tetragonal MgLa₂Si₂ (space group P4/mbm, tetragonal), neutral lanthanum-site vacancy, supercell size: 30 atoms, reference: pure elements by PET-MAD-S 1.6 (machine-learned potential) → energy of formation 3.5 eV
rhombohedral HfW₂Fe₉ (space group R3̄m, rhombohedral), neutral iron-site vacancy (6-fold site), supercell size: 36 atoms, reference: pure elements by r²SCAN → energy of formation 1.8 eV
hexagonal Fe₆Al₂B (space group P6̄2m, hexagonal), neutral iron-on-aluminum antisite defect, supercell size: 27 atoms, reference: pure elements by HSE06 (remark: doubtful: it includes the strain energy of another functional's geometry) → energy of formation 0.7 eV
hexagonal Ti₂PdN (space group P6₃/mmc, hexagonal), neutral titanium-site vacancy, supercell size: 32 atoms, reference: pure elements by r²SCAN+SOC → energy of formation 3.0 eV
trigonal Cd₃Zn₃S₂Se₄ (space group P3m1, trigonal), neutral selenium-on-sulfur antisite defect (next to 4 Cd), supercell size: 48 atoms, reference: pure elements by PBEsol → energy of formation 0.2 eV
rhombohedral Y₈CGe₃Te₄ (space group R3̄m, rhombohedral), neutral yttrium interstitial, supercell size: 32 atoms, reference: pure elements by PBEsol (remark: doubtful) → energy of formation 2.2 eV
trigonal NaSrLaF₆ (space group P3, trigonal), neutral fluorine-site vacancy (next to 8 F, 2 La, 1 Na and 1 Sr), supercell size: 27 atoms, reference: pure elements by SevenNet-0 (machine-learned potential) → energy of formation 5.8 eV
trigonal TaSnS₃Se (space group P3m1, trigonal), neutral sulfur-site vacancy (site 2 of 3), supercell size: 24 atoms, reference: pure elements by MACE-MPA-0 (machine-learned potential) (remark: doubtful: it includes the strain energy of another functional's geometry) → energy of formation 1.2 eV